compound; theory; energy relative to the initial configuration [eV]
Si: the Si(001) surface with 1 B, 2 Cl and 1 H added, structure e9865f; PBEsol; 0.15